compound & symmetry & theory & remark & mixing energy relative to Mg$_{2}$Si and Mg$_{2}$Ge in the Fm$\bar{3}$m structure [meV per atom] \\
\hline
ordered Mg$_{2}$Si$_{0.25}$Ge$_{0.75}$ & Pm$\bar{3}$m & DFT-PBE & doubtful: it includes the strain energy of another functional's geometry & 0.181 \\